Computed values

WC run on Mg₅Pt₃ in P1̄, neutral platinum-site vacancy (8-fold site), platinum-rich, 32 atoms/cell (remark: doubtful: it includes the strain energy of another functional's geometry) finished: formation energy = 1.79 eV
r2SCAN+rVV10 run on Al₃PSb₂ in P3m1, neutral aluminum-site vacancy (site 3 of 6), 36-atom supercell, referenced to the pure elements finished: formation energy = 2.90 eV
r²SCAN run on RhPd12Ag3 in P4/mmm, neutral Pd vacancy (site 3 of 5), 32-atom cell, from the pure elements finished: formation energy = 1.23 eV
HSE06 run on GaGe₃Te₄Y₈ in R3̄m, neutral gallium antisite on the germanium site, 32-atom supercell, referenced to the pure elements (remark: doubtful: it includes the strain energy of another functional's geometry) finished: formation energy = 1.38 eV